Simulation summary

At the r2SCAN+U level, Ag2PbMnF8 [P2/m] shows an energy separation to the next valence band of the same spin of 0.00 eV.

At the r2SCAN meta-GGA level, Ba2Cu2CoO2S2 [I4/mmm] shows an energy separation to the next valence band of the same spin of 0.01 eV.